Computed values

YRhH$_{4}$ (C2/m, No. 12) by r2SCAN -> D$_{calc}$ 5.83 g/cc, energy of cohesion 3.67 eV/atom, N(E$_{F}$) 0.201 per eV per atom
KAlP2O7 (P21/c) by r2SCAN+rVV10 -> D$_{calc}$ 2.96 g/cc, energy relative to competing phases -45 meV per atom, energy of cohesion 5.64 eV/atom [measured: density 2.923 g/cm³ (monoclinic, experimental density)]
CaNi$_{2}$SiP (I4mm, No. 107) by r2SCAN -> D$_{calc}$ 4.95 g/cc, energy relative to competing phases 25 meV per atom, energy of cohesion 4.70 eV/atom, N(E$_{F}$) 0.58 per eV per atom
cubic CsHgCl3 (Pm-3m) by r2SCAN+rVV10 -> D$_{calc}$ 4.96 g/cc, energy relative to competing phases 7 meV per atom, energy of cohesion 2.59 eV/atom, N(E$_{F}$) 0.04 per eV per atom
K2Zn(N3)4 (I-42m) by r2SCAN -> D$_{calc}$ 2.01 g/cc, energy relative to competing phases 197 meV per atom, energy of cohesion 3.96 eV/atom
SrPb$_{2}$Bi$_{2}$ (P$\bar{3}$m1, No. 164) by r2SCAN -> D$_{calc}$ 7.94 g/cc, energy relative to competing phases 22 meV per atom, energy of cohesion 2.83 eV/atom, N(E$_{F}$) 0.02 per eV per atom
Ta2NbRu (Fm-3m) by r2SCAN -> D$_{calc}$ 13.93 g/cc, energy relative to competing phases 20 meV per atom, energy of cohesion 7.45 eV/atom, N(E$_{F}$) 0.59 per eV per atom
Hg3I (I4/mmm) by r2SCAN+rVV10 -> D$_{calc}$ 9.86 g/cc, energy relative to competing phases 74 meV per atom, energy of cohesion 0.99 eV/atom, N(E$_{F}$) 0.07 per eV per atom